| compound | symmetry | method | remark | ΔHf [eV per atom] |
|---|---|---|---|---|
| Na2SbInTe4 | P2/m | AM05 | doubtful: it includes the strain energy of another functional's geometry | -0.47 |
| CdCuKS2 | Cmme | hybrid DFT (HSE06) | - | -0.82 |
| SnSrAu2Cl6 | R-3 | AM05 | doubtful: it includes the strain energy of another functional's geometry | -0.94 |
| HfTeS4 | C2/m | PET-OMAD-S+D3(BJ) (machine-learned potential) | - | -0.90 |
| TlCdCsF4 | I4mm | r2SCAN+D3(BJ) | - | -2.46 |
| Al2Ga4P3As3 | P-4m2 | DFT (r2SCAN) | - | -0.55 |
| InVHfN | P-3m1 | DFT-PBEsol | - | -0.91 |
| InAu4Sc | Cmmm | DFT-PBEsol | - | -0.52 |